Calculated properties

| Formula | System | Theory | Remark | Initial-state Mg 2p binding-energy shift from the perfect crystal (mean over 4 atoms 2.3 Å from the defect's centre) [eV] | Initial-state Mg 2p binding-energy shift from the perfect crystal (one atom 3.1 Å from the defect's centre) [eV] | Initial-state Mg 2p binding-energy shift from the perfect crystal (one atom 3.2 Å from the defect's centre) [eV] | Initial-state Mg 2p binding-energy shift from the perfect crystal (mean over 4 atoms 3.7 Å from the defect's centre) [eV] | Initial-state Mg 2p binding-energy shift from the perfect crystal (mean over 3 atoms 4.3 Å from the defect's centre) [eV] |
|---|---|---|---|---|---|---|---|---|
| magnesium oxide | Li substitutional on Mg adjacent to an O-site vacancy (LiMg–VO), charge -1 | DFT (r2SCAN) | such values missed their lab check, which had only other elements; the frozen core may make Mg's shifts 10 to 20% too large | -0.39 | -0.42 | -0.42 | -0.41 | -0.43 |